First-principles data

1. lithium metaarsenite in #166: MACE-MPA-0 (machine-learned potential) minimum optical phonon frequency ω_min at the Γ point (imaginary modes negative) -206.2 cm^-1
2. CsCl-type CsBr in Pm-3m, +2.4% biaxial strain in the (110) plane: PBE minimum optical phonon frequency ω_min at the Γ point (imaginary modes negative) 41.16 cm^-1
3. rutile SnO2 in P42/mnm, +1.6% uniaxial strain along [001]: PBEsol minimum optical phonon frequency ω_min at the Γ point (imaginary modes negative) 107.4 cm^-1
4. IrCu in P-6m2: LDA minimum optical phonon frequency ω_min at the Γ point (imaginary modes negative) 108.8 cm^-1
5. Li4GeSiTe6 in #8: PET-OMat-S (machine-learned potential) minimum optical phonon frequency ω_min at the Γ point (imaginary modes negative) 31.68 cm^-1
6. Al2NP in #115: r2SCAN minimum optical phonon frequency ω_min at the Γ point (imaginary modes negative) 226.6 cm^-1
7. TiTa in #65, +2% (001) biaxial strain: SevenNet-0 (machine-learned potential) minimum optical phonon frequency ω_min at the Γ point (imaginary modes negative) 60.83 cm^-1
8. AlIn in #123: r2SCAN minimum optical phonon frequency ω_min at the Γ point (imaginary modes negative) 97.34 cm^-1
9. Mg2SnGeO6 in #146, at 8 gigapascals: PBEsol minimum optical phonon frequency ω_min at the Γ point (imaginary modes negative) 176.3 cm^-1
10. SnPtS4 in #12, -1.5% (001) biaxial strain: PBE+D3(BJ) minimum optical phonon frequency ω_min at the Γ point (imaginary modes negative) 94.75 cm^-1, average high-frequency dielectric constant 11.56, long-wavelength index of refraction (isotropic average) 3.400
11. AlB2-type YB2 in P6/mmm, +2% biaxial strain in the (0001) plane, other dimensions held: r2SCAN minimum optical phonon frequency ω_min at the Γ point (imaginary modes negative) 334.6 cm^-1
12. AgCuPtSn in F-43m: PET-OMat-S (machine-learned potential) minimum optical phonon frequency ω_min at the Γ point (imaginary modes negative) 91.44 cm^-1